First-principles data

At the GGA-PBEsol level, the band of the Hf-O stretch of OH bonded to Hf (mixed with the bend of OH bonded to Hf; the lower in wavenumber of 2 such; 2 modes per cell) at the reacting site before the step Hf-O-H* + ZrCl4 → Hf-O-ZrCl3* + HCl (earlier: HfCl4 binds at O-H and loses Cl as HCl, then H2O replaces the grafted group's Cl with OH, releasing HCl (three times)) on α-cristobalite SiO<sub>2</sub>(101) slab bearing 4.9 single silanols (≡Si-OH) per square nanometer of surface (simulation cell of 1.6 nm²) (remark: not checked against measurements) shows an I<sub>IR</sub> per cell (E ⊥ surface) of 2.2 km/mol.